DFT results

crystal, space group, system, functional, remark, result, expt.
tetragonal O4V2Zn, -, "Co_Zn center, 1 in every 4 substituted", DFT-HSE06, not the ground state, net spin magnetisation per cell 19 μB; largest local spin magnetic moment μ_spin 2.636 μB, -
stannite-type Cu2GeHgS4, -, "Ta_Cu center, 1 in every 8 substituted", DFT-HSE06, -, computed maximum gap around the Fermi energy 0.867 eV; computed ε(lowest unoccupied) − ε(highest occupied) 0.867 eV, "undoped Cu2GeHgS4 (high-temperature orthorhombic, Pmn21): band gap 1.6 eV"
hexagonal Ag2AsBa2Sb, P-6m2, "Va_As[0] center, 24-atom supercell, referenced to the pure elements", DFT (LDA), -, defect formation energy 3.08 eV, -
(110) tetragonal AlCoCu3 surface, I4mm, 3.8 Å thick film, DFT (LDA), -, workfunction 4.78 eV, -
(10-11) trigonal Be2MgN2 surface, P-3m1, 6.8 Å thick film, HISS, -, computed minimum vertical band gap 4.205 eV, -
BaFeNiP2O8, R3, -, DFT (LDA), -, D(E) averaged from about 0.4 eV below to about 0.4 eV above E_F 0.489 states/eV per atom; spin polarisation near the Fermi level -99.99 %; largest local spin magnetic moment μ_spin 3.705 μB, -
Hf3S2SeTe3, P31m, -, rVV10, -, D(E) averaged from about 0.2 eV below to about 0.2 eV above E_F 0.201 states/eV per atom; shear modulus (VRH average) 19.92 GPa; VRH Young's modulus 49.51 GPa; elastic stiffness c11 93.13 GPa; elastic stiffness c12 19.78 GPa; elastic stiffness c13 12.17 GPa, -
(100) CrB-type GeY surface, -, 8.5 Å thick film, DFT-PBEsol, -, surface formation energy 1.70 J m⁻², -
Ba2YO3F, P4/nmm, "Rb substituting for Ba (5-fold site), 1 in 8", r2SCAN+rVV10, -, substitution energy E_sub 4.36 eV, -
monoclinic CrFe5Ni6, C2/m, -, PBEsol+DMFT, -, computed VBM–CBM gap 0.00 eV, -
monoclinic Pt3S2Se6V, Pm, "2D sheet, 1L nanosheet", r2SCAN+D3(BJ), -, net magnetic moment μ 0.08 μB per atom, -
tetragonal BiYZr, I4/mmm, -, DFT-r2SCAN, -, D(E) averaged from about 0.2 eV below to about 0.2 eV above E_F 0.974 states/eV per atom, -